Simulation summary

TPSS run on hafnium niobium aluminum carbide (HfNbAlC) (P-3m1), P-3m1 ordering, 17% unlike pairs (remark: doubtful: it includes the strain energy of another functional's geometry) finished: energy measured from that of the P-3m1 ordering with an unlike-pair fraction of 0% = -5.718 meV per atom
r2SCAN run on hafnium tantalum aluminum carbide (HfTaAlC) (P-3m1), P-3m1 ordering, 17% unlike pairs (remark: doubtful) finished: energy measured from that of the P-3m1 ordering with an unlike-pair fraction of 0% = -16.22 meV per atom
WC run on tantalum tungsten chromium carbide (TaWCrC) (P3m1) (remark: doubtful: it includes the strain energy of another functional's geometry) finished: energy measured from that of the P-3m1 ordering with an unlike-pair fraction of 0% = -8.095 meV per atom
r2SCAN run on titanium tantalum aluminum carbide (TiTaAlC) (P-3m1), P-3m1 ordering, 17% unlike pairs (remark: doubtful: it includes the strain energy of another functional's geometry) finished: energy measured from that of the P-3m1 ordering with an unlike-pair fraction of 0% = -14.12 meV per atom